Simulation summary

revPBE run on (100)-oriented IrNiGe2 surface [Pmn21], 5.4 Å thick (remark: doubtful: it includes the strain energy of another functional's geometry) finished: surface energy = 1.57 J/m²
LDA run on (100)-oriented rutile VO2 surface [P42/mnm], 4.6 Å thick (remark: doubtful: it includes the strain energy of another functional's geometry) finished: surface energy = 1.16 J/m²
PET-OMAD-S (machine-learned potential) run on SrPd2As2 [P4/nmm], (100) surface, 8.8 Å film finished: surface energy = 0.75 J/m²
PBE run on (11-20)-oriented ScAlO3 surface [R3c], 5.1 Å thick (remark: doubtful: it includes the strain energy of another functional's geometry) finished: surface energy = 1.29 J/m²
SevenNet-0 (machine-learned potential) run on (100)-oriented Mn2AlB2 MAB phase surface [Cmmm], 4.3 Å thick finished: surface energy = 2.51 J/m²
AM05 run on chalcopyrite MgSiN2 [I-42d], (110) surface, 8.1 Å film (remark: doubtful: it includes the strain energy of another functional's geometry) finished: surface energy = 2.09 J/m²
PBE run on (110)-oriented InP surface, 16.6 Å thick (remark: doubtful: it includes the strain energy of another functional's geometry) finished: surface energy = 0.58 J/m²; vs lab value: surface energy 0.86 J/m² ((110) face, fracture surface energy)
r2SCAN run on (100)-oriented CoNi2Si6 surface [Immm], 5.7 Å thick finished: surface energy = 1.72 J/m²
PBE run on (11-20)-oriented NbTiN2 surface [P3m1], 8.0 Å thick finished: surface energy = 1.26 J/m²
MACE-MPA-0 (machine-learned potential) run on PbGeCSi [P3m1], (11-20) surface, 3.8 Å film finished: surface energy = 0.67 J/m²
PBEsol run on PbCl2 [Fm-3m], (110) surface, 9.8 Å film finished: surface energy = 0.16 J/m²
PBE run on (100)-oriented PbFCl-type SrFCl surface, 4.2 Å thick finished: surface energy = 0.22 J/m²
vdW-DF-cx run on (001)-oriented PtNi2 surface [P2/m], 18.8 Å thick (remark: doubtful: it includes the strain energy of another functional's geometry) finished: surface energy = 2.14 J/m²
r2SCAN run on (100)-oriented CdSn2O3 surface [C2/m], 9.1 Å thick finished: surface energy = 0.60 J/m²
PET-OMAD-S (machine-learned potential) run on (110)-oriented Li3Cl2I surface [I4/mmm], 8.2 Å thick finished: surface energy = 0.05 J/m²
PBEsol run on (010)-oriented LiSrSb surface [Pnma], 4.7 Å thick (remark: doubtful: it includes the strain energy of another functional's geometry) finished: surface energy = 0.73 J/m²